HSE06 on r2SCAN geometries run on amorphous InGaZnO4 (cooled at 270 K/ps), O atom (bonded to 2 In, 1 Ga and 1 Zn; 2.55 Å from the defect) at an O vacancy holding one H (charge +1; as H on metal; the missing O was bonded to 2 In and 2 Ga; nearest metals Ga at 1.8 Å, In at 2.1 Å, Ga at 2.3 Å, In at 2.5 Å and In at 3.6 Å) (remark: such values missed their lab check; a learned potential made the glass) finished: ¹⁷O C_Q = 4.26 MHz